Zr2InN (space group R-3m, no. 166) | DFT-r2SCAN | energy below which phonons contribute half of the electrical resistivity at 77 K: 16 meV
LaRhSi3 (space group I4mm, no. 107) | DFT-r2SCAN | energy below which phonons contribute half of the electrical resistivity at 77 K: 17 meV
CaAg4Zn2 (space group I4/mmm) | DFT-r2SCAN | energy below which phonons contribute half of the electrical resistivity at 77 K: 10 meV
Hf3B4 (space group Immm, no. 71) | DFT-r2SCAN | energy below which phonons contribute half of the electrical resistivity at 77 K: 19 meV
WCoP2 (space group P6_3/mmc, no. 194) | PBEsol with spin–orbit coupling | energy below which phonons contribute half of the electrical resistivity at 77 K: 14 meV
ScGa2 (space group Imma, no. 74) | DFT-r2SCAN | energy below which phonons contribute half of the electrical resistivity at 77 K: 15 meV
BaRh2Sn2 (space group I4/mmm) | DFT-r2SCAN | energy below which phonons contribute half of the electrical resistivity at 77 K: 7.2 meV
Sr4RhZn3 (space group Pmm2, no. 25) | DFT-r2SCAN | energy below which phonons contribute half of the electrical resistivity at 77 K: 8.6 meV
Sr3Al2Si2 (space group Immm, no. 71) | DFT-r2SCAN | energy below which phonons contribute half of the electrical resistivity at 77 K: 15 meV
YRu2Al2B (space group P4/mmm, no. 123) | DFT-r2SCAN | energy below which phonons contribute half of the electrical resistivity at 77 K: 14 meV
ZrSnTe (space group P4/nmm, no. 129) | DFT-r2SCAN | energy below which phonons contribute half of the electrical resistivity at 77 K: 14 meV
ThNi2H2 (space group P6/mmm, no. 191) | DFT-r2SCAN | energy below which phonons contribute half of the electrical resistivity at 77 K: 10 meV
SrMg2Pt (space group Cmcm) | DFT-r2SCAN | energy below which phonons contribute half of the electrical resistivity at 77 K: 9.0 meV
A15 W3Si | PBEsol with spin–orbit coupling | energy below which phonons contribute half of the electrical resistivity at 77 K: 16 meV
Sc3Ir2PdSn3 (space group P-62m) | DFT-r2SCAN | energy below which phonons contribute half of the electrical resistivity at 77 K: 8.5 meV
CuInSn (space group F-43m, no. 216) | PBEsol with spin–orbit coupling | energy below which phonons contribute half of the electrical resistivity at 77 K: 11 meV
HfTa2 (space group P6_3/mmc, no. 194) | DFT-r2SCAN | energy below which phonons contribute half of the electrical resistivity at 77 K: 9.4 meV
BiCu3Se4 (space group I-42m) | PBEsol with spin–orbit coupling | energy below which phonons contribute half of the electrical resistivity at 77 K: 6.0 meV
ordered Hf0.5Ti0.5N (space group P4/mmm, no. 123) | DFT-r2SCAN | energy below which phonons contribute half of the electrical resistivity at 77 K: 16 meV
NdPdGa (space group Pnma, no. 62) | DFT-r2SCAN | energy below which phonons contribute half of the electrical resistivity at 77 K: 8.8 meV